DFT results

r2SCAN+rVV10 run on Tl2CdU2Se6 (C2/m) finished: E_f = -1.07 eV per atom
r²SCAN run on Sr(N3)Cl (P2_1/m) finished: E_f = -1.03 eV per atom
r²SCAN run on SrAgGa3 (I4mm) finished: E_f = -0.41 eV per atom
r2SCAN+U run on BaBiCr2O8 (C2/m) finished: E_f = -1.98 eV per atom
r2SCAN+rVV10 run on Ba6RhF (C2/m) finished: E_f = -0.83 eV per atom
r²SCAN run on K3Ag4F12 (Im-3) finished: E_f = -1.89 eV per atom
r2SCAN+rVV10 run on PdSe8Cl2 (Pbca) finished: E_f = -0.23 eV per atom
r2SCAN+rVV10 run on C30H22N2O2S4 (P-1) finished: E_f = -0.07 eV per atom